{"compound": "OH-terminated amorphous SiO2 (4.1 OH nm⁻²)", "system": "(2,4-dimethylpentadienyl)(ethylcyclopentadienyl)ruthenium adsorbed on a full inhibitor layer of (dimethylamino)trimethylsilane (bound by SiMe3(NMe2) + H* → SiC3H9* + C2H7N; 2.8 per nm²), supercell area 1.45 nm², p_gas = 10 Pa", "method": "transition-state theory on optB88-vdW//r2SCAN+rVV10", "remark": "not checked against measurements; one patch of a glass that a learned potential made; the slab has a lower form; with estimated vibrations", "log10 of the equilibrium fractional coverage of the molecular (non-dissociated) precursor state at 250 °C, ignoring its reactions": -8.3}
{"compound": "bare (110) face of tungsten", "system": "(cyclopentadienyl)tris(dimethylamido)hafnium adsorbed on a full inhibitor layer of iodoethane (bound by EtI → C2H4* + I* + ½ H2; 2.7 per nm²), less one molecule per cell,, supercell area 1.48 nm², p_gas = 10 Pa", "method": "transition-state theory on r2SCAN+rVV10", "remark": "not checked against measurements; the inhibitors move aside, over an unknown barrier; the reference layer relaxed to a lower form; with estimated vibrations", "log10 of the equilibrium fractional coverage of the molecular (non-dissociated) precursor state at 250 °C, ignoring its reactions": -6.3}
{"compound": "a-Si3N4 with 4.3 NH2/nm² and 4.3 NH/nm²", "system": "bis(ethylcyclopentadienyl)ruthenium adsorbed on a full inhibitor layer of acetic acid (bound by AcOH + NH2* → C2H3O2* + NH3; 4.3 per nm²), less one molecule per cell,, supercell area 1.16 nm², p_gas = 10 Pa", "method": "transition-state theory on optB88-vdW//r2SCAN+rVV10", "remark": "not checked against measurements; one patch of a glass that a learned potential made; the slab has a lower form; with estimated vibrations", "log10 of the equilibrium fractional coverage of the molecular (non-dissociated) precursor state at 250 °C, ignoring its reactions": -4.1}
{"compound": "bare Ru(0001)", "system": "tetraisopropoxohafnium adsorbed on a full inhibitor layer of butanethiol (bound by BuSH → C4H9S* + ½ H2; 5.7 per nm²), less one molecule per cell,, 1.57 nm² cell, gas at 10 Pa", "method": "transition-state theory on optB88-vdW//r2SCAN+rVV10", "remark": "not checked against measurements; with estimated vibrations", "log10 of the equilibrium fractional coverage of the molecular (non-dissociated) precursor state at 250 °C, ignoring its reactions": -3.6}